First-principles data

With r2SCAN, we obtain for ZnNiZr4 (I422) a magnetization M of 0.00 μB per atom.
Calculations on Ta2AcLaO8 (I-4) with r2SCAN yield a magnetization M of 0.00 μB per atom.